When Hg5SSe4(11-20) surface in R3m, No. 160 (d_slab = 4.3 Å) is calculated with r2SCAN, the theoretical electronic band gap is 1.4 eV.
When a (11-20) surface slab of CsRbI2 (slab thickness ca. 11 Å, Miller indices {110} referred to the underlying cubic lattice) is calculated with revPBE+D3(BJ), the E_vac − E_VBM is 5.1 eV.
When zincblende zinc monosulfide(110) surface (d_slab = 7.6 Å) is calculated with HSE06@PBE, the theoretical electronic band gap is 3.6 eV. In the lab, bulk ZnS (β, F-43m) shows a band gap of 3.6 eV (0 K).
We ran SevenNet-0 (machine-learned potential) on oxygen replacing nitrogen (site 2 of 2) in beta-tritin tetranitride in P6_3/m, No. 176 (1 in every 16 substituted) and found that its energy of substitution is -2.8 eV.
We ran PBE on a neutral O vacancy (next to 2 Hf and 1 Ti) in HfTiO4 in P21212 (24-atom cell, from the pure elements) (remark: doubtful: it includes the strain energy of another functional's geometry) and found that its E_form is 6.0 eV.
When arsenic replacing selenium (next to 3 Mo) in WMo3S5Se3 in Pm, No. 6 (1 in every 6 substituted) is calculated with GFN1-xTB (tight binding), the theoretical maximum bandgap in the neighbourhood of the Fermi energy is 0.989 eV and the theoretical E_LUMO − E_HOMO is 0.000 eV.
When a freestanding sheet of BiSb3Se2Te4 in Cm, No. 8 (1L) is calculated with PBE+D3(BJ), the E_vac − E_VBM is 5.0 eV.
We ran PBE+D3(BJ) on a freestanding sheet of HfVS4 in P2/c, No. 13 (1L) and found that its mean nearest-neighbor separation is 2.401 angstrom, its thickness excluding van der Waals radii is 2.953 angstrom, its lattice constant a is 5.898 angstrom and its b-axis length is 6.857 angstrom.
We ran revTPSS on In2PAs(11-20) surface in P3m1, No. 156 (d_slab = 8.4 Å) and found that its E_vac − E_VBM is 5.3 eV.
When beta-zirconium chloronitride is calculated with r2SCAN+rVV10, the hole effective mass (harmonic mean over directions) is 0.956 m₀.
When MoPt(001) surface in Pmma, No. 51 (d_slab = 9.8 Å) is calculated with r2SCAN+rVV10, the workfunction is 5.2 eV.
When HfZr(11-20) surface in P-6m2, No. 187 (d_slab = 7.9 Å) is calculated with PBEsol, the surface energy is 1.9 J m-2.
We ran PBEsol on a neutral In vacancy in a sheet of InTe (36-atom cell) and found that its workfunction is 5.3 eV.
We ran HSE06@PBE on HfSiC2(11-20) surface in R3m, No. 160 (d_slab = 9.9 Å) and found that its theoretical smallest valence-to-conduction band gap at the same k-point is 1.739 eV.
When tetragonal YBa2Cu3O6(101) surface (d_slab = 11.1 Å) is calculated with PW91 (remark: doubtful: it includes the strain energy of another functional's geometry), the surface energy is 0.9 J m-2.
We ran GFN1-xTB (tight binding) on GaAl4AsP4 in I-4, No. 82 and found that its elastic tensor component C44 is 47.72 GPa, its highest Γ-point phonon frequency of the simulation cell is 400.8 1/cm, its alloy formation enthalpy from the I-4 parent compounds GaAl4As5 and GaAl4P5 is -19.36 meV atom⁻¹, its Voigt-Reuss-Hill Poisson ratio ν_VRH is 0.277, its Vickers hardness (empirical model) is 5.503 GPa and its speed of sound (longitudinal, polycrystalline) is 6.388 km s⁻¹.